First-principles data

1. monoclinic P21/c Hf0.5Zr0.5O2 with 18.8% cation-site Gd doping and 4.69% of O sites vacant for charge compensation, relaxed lattice parameters and positions (zero stress), one Hf13Zr13Gd6O61 SQS, no configurational averaging: PBEsol (remark: not checked against measurements) shortest edge length of the pseudo-cubic unit cell 5.196 Å, intermediate pseudo-cubic cell parameter 5.223 Å, maximum pseudocubic lattice parameter 5.333 Å
2. antipolar Pbca phase of Hf0.5Zr0.5O2 with 6.25% Ge substitution on the cation sublattice, epitaxial constraint: polar phase (111), biaxial strain +2%, orientation of lowest energy for this phase, 1 SQS, Hf15Zr15Ge2O64: PBEsol (remark: not checked against measurements) shortest edge length of the pseudo-cubic unit cell 5.053 Å, intermediate pseudo-cubic cell parameter 5.074 Å, maximum pseudocubic lattice parameter 5.266 Å
3. monoclinic P21/c Hf0.5Zr0.5O2 with 9.38% cation-site Ni doping and 4.69% of O sites vacant for charge compensation, relaxed lattice parameters and positions (zero stress), one Zr15Hf14Ni3O61 SQS, no configurational averaging: LDA (remark: not checked against measurements) shortest edge length of the pseudo-cubic unit cell 5.076 Å, intermediate pseudo-cubic cell parameter 5.115 Å, maximum pseudocubic lattice parameter 5.243 Å
4. antipolar Pbca phase of ZrO2 with 6.25% Si substitution on the cation sublattice, epitaxial constraint: polar phase (111), biaxial strain +2%, orientation of lowest energy for this phase, 1 SQS, Zr30Si2O64: LDA (remark: not checked against measurements) shortest edge length of the pseudo-cubic unit cell 5.037 Å, intermediate pseudo-cubic cell parameter 5.058 Å, maximum pseudocubic lattice parameter 5.219 Å
5. tetragonal (P42/nmc) HfO2 with Al on 6.25% of the cation sites and compensating vacancies on 1.56% of the O sites, clamped to the polar phase's (001) plane at -2% biaxial strain, in its own lowest orientation, one quasi-random Hf30Al2O63 cell: LDA (remark: not checked against measurements; the tetragonal cell is distorted, and is tetragonal only on average) shortest edge length of the pseudo-cubic unit cell 4.859 Å, intermediate pseudo-cubic cell parameter 5.063 Å, maximum pseudocubic lattice parameter 5.140 Å
6. Ce-doped polar orthorhombic Hf0.5Zr0.5O2 (Pca2₁) with Ce on 6.25% of cation sites, epitaxial constraint: polar phase (111), biaxial strain +2%, orientation of lowest energy for this phase, 1 SQS, Hf15Zr15Ce2O64: LDA (remark: not checked against measurements) shortest edge length of the pseudo-cubic unit cell 5.071 Å, intermediate pseudo-cubic cell parameter 5.077 Å, maximum pseudocubic lattice parameter 5.256 Å
7. monoclinic P21/c HfO2 with 3.12% cation-site Sr doping and 1.56% of O sites vacant for charge compensation, epitaxial constraint: polar phase (001), biaxial strain 0%, orientation of lowest energy for this phase, 1 SQS, Hf31SrO63: r²SCAN (remark: not checked against measurements) shortest edge length of the pseudo-cubic unit cell 5.035 Å, intermediate pseudo-cubic cell parameter 5.259 Å, maximum pseudocubic lattice parameter 5.290 Å
8. monoclinic (P21/c) ZrO2 with Ce on 6.25% of the cation sites, clamped to the polar phase's (001) plane at -2% biaxial strain, in its own lowest orientation, one quasi-random Zr30Ce2O64 cell: LDA (remark: not checked against measurements) shortest edge length of the pseudo-cubic unit cell 4.942 Å, intermediate pseudo-cubic cell parameter 5.124 Å, maximum pseudocubic lattice parameter 5.345 Å
9. tetragonal (P42/nmc) ZrO2 with Yb on 6.25% of the cation sites and compensating vacancies on 1.56% of the O sites, stress-free, one quasi-random Zr30Yb2O63 cell: LDA (remark: not checked against measurements) shortest edge length of the pseudo-cubic unit cell 5.041 Å, intermediate pseudo-cubic cell parameter 5.047 Å, maximum pseudocubic lattice parameter 5.093 Å
10. P21/c HfO2 with 37.5% of the cations replaced by Sn, relaxed lattice parameters and positions (zero stress), one Hf20Sn12O64 SQS, no configurational averaging: r²SCAN+rVV10 (remark: not checked against measurements; the monoclinic phase is strongly distorted) shortest edge length of the pseudo-cubic unit cell 5.001 Å, intermediate pseudo-cubic cell parameter 5.132 Å, maximum pseudocubic lattice parameter 5.479 Å
11. t-ZrO2:La (P42/nmc) with 6.25% La on the cation sublattice and 1.56% charge-compensating V_O on the O sublattice, epitaxial constraint: polar phase (111), biaxial strain -3%, orientation of lowest energy for this phase, 1 SQS, Zr30La2O63: r²SCAN (remark: not checked against measurements; the tetragonal cell is distorted, and is tetragonal only on average) shortest edge length of the pseudo-cubic unit cell 5.163 Å, intermediate pseudo-cubic cell parameter 5.169 Å, maximum pseudocubic lattice parameter 5.380 Å
12. tetragonal (P42/nmc) Hf0.5Zr0.5O2 with Al on 9.38% of the cation sites and P on 9.38% of the cation sites, stress-free, one quasi-random Hf13Zr13Al3P3O64 cell: r²SCAN+rVV10 (remark: not checked against measurements; the tetragonal cell is distorted, and is tetragonal only on average) shortest edge length of the pseudo-cubic unit cell 4.965 Å, intermediate pseudo-cubic cell parameter 5.091 Å, maximum pseudocubic lattice parameter 5.170 Å
13. tetragonal P42/nmc phase of Hf0.5Zr0.5O2 with 3.12% of the O sublattice left vacant without charge compensation, epitaxial constraint: polar phase (001), biaxial strain 0%, orientation of lowest energy for this phase, 1 SQS, Hf16Zr16O62: PBEsol (remark: not checked against measurements) shortest edge length of the pseudo-cubic unit cell 5.036 Å, intermediate pseudo-cubic cell parameter 5.045 Å, maximum pseudocubic lattice parameter 5.238 Å
14. antipolar orthorhombic (Pbca) HfO2 with N on 6.25% of the anion sites and compensating vacancies on 3.12% of the O sites, stress-free, Hf32O58N4 cell: r²SCAN+rVV10 (remark: not checked against measurements) shortest edge length of the pseudo-cubic unit cell 5.009 Å, intermediate pseudo-cubic cell parameter 5.073 Å, maximum pseudocubic lattice parameter 5.196 Å
15. ZrO2 with the antipolar Pbca structure, in-plane cell vectors of the polar phase's (001) plane scaled by +3% biaxial strain, own orientation of lowest energy: LDA (remark: not checked against measurements) shortest edge length of the pseudo-cubic unit cell 4.856 Å, intermediate pseudo-cubic cell parameter 5.167 Å, maximum pseudocubic lattice parameter 5.370 Å
16. dual cation-doped m-ZrO2 (P21/c) with La on 12.5% and Si on 6.25% of cation sites and charge-compensating vacancies on 3.12% of O sites, relaxed lattice parameters and positions (zero stress), one Zr26La4Si2O62 SQS, no configurational averaging: LDA (remark: not checked against measurements) shortest edge length of the pseudo-cubic unit cell 5.178 Å, intermediate pseudo-cubic cell parameter 5.197 Å, maximum pseudocubic lattice parameter 5.294 Å
17. t-ZrO2:Gd (P42/nmc) with 6.25% Gd on the cation sublattice and 1.56% charge-compensating V_O on the O sublattice, epitaxial constraint: polar phase (001), biaxial strain +1%, orientation of lowest energy for this phase, 1 SQS, Zr30Gd2O63: PBEsol (remark: not checked against measurements; the tetragonal cell has distorted in this method) shortest edge length of the pseudo-cubic unit cell 5.128 Å, intermediate pseudo-cubic cell parameter 5.188 Å, maximum pseudocubic lattice parameter 5.315 Å
18. monoclinic (P21/c) HfO2 with Nd on 12.5% of the cation sites and compensating vacancies on 3.12% of the O sites, stress-free, one quasi-random Hf28Nd4O62 cell: PBEsol (remark: not checked against measurements) shortest edge length of the pseudo-cubic unit cell 5.165 Å, intermediate pseudo-cubic cell parameter 5.219 Å, maximum pseudocubic lattice parameter 5.317 Å
19. Y-doped antipolar orthorhombic Pbca ZrO2 with 6.25% Y on the cation sites and 1.56% charge-compensating O vacancies on the O sites, epitaxial constraint: polar phase (111), biaxial strain -1%, orientation of lowest energy for this phase, 1 SQS, Zr30Y2O63: LDA (remark: not checked against measurements) shortest edge length of the pseudo-cubic unit cell 4.989 Å, intermediate pseudo-cubic cell parameter 5.044 Å, maximum pseudocubic lattice parameter 5.198 Å
20. Al-doped polar orthorhombic ZrO2 (Pca2₁) with Al on 6.25% of cation sites and charge-compensating vacancies on 1.56% of O sites, epitaxial constraint: polar phase (001), biaxial strain +1%, orientation of lowest energy for this phase, 1 SQS, Zr30Al2O63: PBEsol (remark: not checked against measurements) shortest edge length of the pseudo-cubic unit cell 5.007 Å, intermediate pseudo-cubic cell parameter 5.084 Å, maximum pseudocubic lattice parameter 5.293 Å
21. t-Hf0.5Zr0.5O2:Ga (P42/nmc) with 12.5% Ga on the cation sublattice and 3.12% charge-compensating V_O on the O sublattice, relaxed lattice parameters and positions (zero stress), one Hf14Zr14Ga4O62 SQS, no configurational averaging: r²SCAN+rVV10 (remark: not checked against measurements; the tetragonal cell is distorted, and is tetragonal only on average) shortest edge length of the pseudo-cubic unit cell 5.045 Å, intermediate pseudo-cubic cell parameter 5.071 Å, maximum pseudocubic lattice parameter 5.141 Å
22. tetragonal (P42/nmc) Hf0.75Zr0.25O2 with uncompensated vacancies on 3.12% of the O sites, stress-free, one quasi-random Hf24Zr8O62 cell: LDA (remark: not checked against measurements) shortest edge length of the pseudo-cubic unit cell 5.003 Å, intermediate pseudo-cubic cell parameter 5.010 Å, maximum pseudocubic lattice parameter 5.094 Å
23. monoclinic (P21/c) Hf0.25Zr0.75O2 with Gd on 12.5% of the cation sites and compensating vacancies on 3.12% of the O sites, stress-free, one quasi-random Zr21Hf7Gd4O62 cell: PBEsol (remark: not checked against measurements) shortest edge length of the pseudo-cubic unit cell 5.173 Å, intermediate pseudo-cubic cell parameter 5.226 Å, maximum pseudocubic lattice parameter 5.323 Å
24. monoclinic P21/c ZrO2 with 9.38% cation-site Co doping and 4.69% of O sites vacant for charge compensation, relaxed lattice parameters and positions (zero stress), one Zr29Co3O61 SQS, no configurational averaging: r²SCAN (remark: not checked against measurements) shortest edge length of the pseudo-cubic unit cell 5.159 Å, intermediate pseudo-cubic cell parameter 5.170 Å, maximum pseudocubic lattice parameter 5.323 Å
25. t-ZrO2:Nd (P42/nmc) with 6.25% Nd on the cation sublattice and 1.56% charge-compensating V_O on the O sublattice, relaxed lattice parameters and positions (zero stress), one Zr30Nd2O63 SQS, no configurational averaging: r²SCAN+rVV10 (remark: not checked against measurements) shortest edge length of the pseudo-cubic unit cell 5.111 Å, intermediate pseudo-cubic cell parameter 5.124 Å, maximum pseudocubic lattice parameter 5.197 Å
26. monoclinic P21/c Hf0.5Zr0.5O2 with 6.25% cation-site Pb doping and 3.12% of O sites vacant for charge compensation, relaxed lattice parameters and positions (zero stress), one Hf15Zr15Pb2O62 SQS, no configurational averaging: r²SCAN (remark: not checked against measurements) shortest edge length of the pseudo-cubic unit cell 5.113 Å, intermediate pseudo-cubic cell parameter 5.244 Å, maximum pseudocubic lattice parameter 5.311 Å
27. P21/c HfO2 with 6.25% of the cations replaced by Ti, epitaxial constraint: polar phase (111), biaxial strain -2%, orientation of lowest energy for this phase, 1 SQS, Hf30Ti2O64: PBEsol (remark: not checked against measurements; the monoclinic phase is strongly distorted) shortest edge length of the pseudo-cubic unit cell 5.007 Å, intermediate pseudo-cubic cell parameter 5.123 Å, maximum pseudocubic lattice parameter 5.333 Å
28. monoclinic (P21/c) HfO2 with Sc on 6.25% of the cation sites and compensating vacancies on 1.56% of the O sites, clamped to the polar phase's (001) plane at -3% biaxial strain, in its own lowest orientation, one quasi-random Hf30Sc2O63 cell: PBEsol (remark: not checked against measurements) shortest edge length of the pseudo-cubic unit cell 4.867 Å, intermediate pseudo-cubic cell parameter 5.064 Å, maximum pseudocubic lattice parameter 5.391 Å
29. P42/nmc Hf0.5Zr0.5O2 containing 12.5 cation% Gd, 6.25 cation% Si and compensating vacancies on 3.12% of O sites, relaxed lattice parameters and positions (zero stress), one Hf13Zr13Gd4Si2O62 SQS, no configurational averaging: LDA (remark: not checked against measurements; the tetragonal cell is distorted, and is tetragonal only on average) shortest edge length of the pseudo-cubic unit cell 5.033 Å, intermediate pseudo-cubic cell parameter 5.079 Å, maximum pseudocubic lattice parameter 5.095 Å
30. monoclinic (P21/c) HfO2 with Sr on 6.25% of the cation sites and compensating vacancies on 3.12% of the O sites, clamped to the polar phase's (001) plane at +2% biaxial strain, in its own lowest orientation, one quasi-random Hf30Sr2O62 cell: r²SCAN (remark: not checked against measurements) shortest edge length of the pseudo-cubic unit cell 5.136 Å, intermediate pseudo-cubic cell parameter 5.166 Å, maximum pseudocubic lattice parameter 5.379 Å
31. monoclinic P21/c ZrO2 with 6.25% cation-site Sr doping and 3.12% of O sites vacant for charge compensation, epitaxial constraint: polar phase (111), biaxial strain +2%, orientation of lowest energy for this phase, 1 SQS, Zr30Sr2O62: r²SCAN+rVV10 (remark: not checked against measurements) shortest edge length of the pseudo-cubic unit cell 5.027 Å, intermediate pseudo-cubic cell parameter 5.176 Å, maximum pseudocubic lattice parameter 5.340 Å
32. antipolar Pbca-Hf0.5Zr0.5O2 with 12.5% of the host cations replaced by yttrium and 12.5% by tantalum, relaxed lattice parameters and positions (zero stress), one Hf12Zr12Y4Ta4O64 SQS, no configurational averaging: LDA (remark: not checked against measurements) shortest edge length of the pseudo-cubic unit cell 4.985 Å, intermediate pseudo-cubic cell parameter 5.036 Å, maximum pseudocubic lattice parameter 5.199 Å